Calculated properties

DFT (PBE) predicts that rhombohedral InCo4Fe2Si [No. 166] (biaxial ε∥ = +1%, (0001) plane) has a largest local magnetic moment (spin contribution) of 2.864 μ_B, a strain energy of 1.941 meV per atom and a direction-averaged in-plane stress σip (positive for tension) of 3.079 GPa. DFT (PBE) predicts that Mn [Im-3m] (remark: not the ground state) has a largest local magnetic moment (spin contribution) of 0.812 μ_B. In the lab, Mn (α, I-43m) shows an ordered moment of 1.9 μB (for Mn, site I, low temperature). PBE+U predicts that RbFeGe3O8 [C2] has a largest local magnetic moment (spin contribution) of 4.250 μ_B. DFT-LDA gives tetragonal PdCoK2F6 [No. 123] (cell parameters taken from K2CoNiF6) a largest local magnetic moment (spin contribution) of 2.341 μ_B.